Computed values

## 3R-niobium disulfide, 2D sheet, number of layers: 2
DFT (PBEsol) results
E_vac − EF: 6.16 eV

## orthorhombic Ti-Mn-Zn-Pb compound TiMnZnPb(110) surface (Pmm2, no. 25), 7.1-Å-thick slab
DFT (PBE) results
remark: doubtful
E_vac − EF: 4.11 eV

## hcp Al (P63/mmc), (10-10) surface, 12.4 Å film
revPBE results
E_vac − EF: 3.99 eV
expt.: Al (Fm-3m): work function 4.2 eV (average value)

## β-tungsten disilicide(0001) surface, 6.6-Å-thick slab
RPBE results
E_vac − EF: 4.19 eV
expt.: WSi2 (I4/mmm): work function 4.7 eV (approximate mid-value of reported values)

## tetragonal TiSb2 (titanium diantimonide) (I4/mcm, no. 140), (101) face, 6.5-Å-thick slab
DFT (PBEsol) results
E_vac − EF: 4.38 eV

## B20 nickel monosilicide(001) surface (P2_13, no. 198), 8.9-Å-thick slab
DFT (PBEsol) results
E_vac − EF: 4.78 eV
expt.: NiSi (Pnma): work function 4.82 eV

## orthorhombic W-Mo compound WMo(010) surface (Cmmm, no. 65), 11.1-Å-thick slab
DFT (PBEsol) results
E_vac − EF: 4.71 eV

## fluorite-type purple plague(111) surface, 3.5-Å-thick slab
DFT-LDA results
remark: doubtful: the k-mesh, or the interpolation on it, may be too coarse
E_vac − EF: 4.28 eV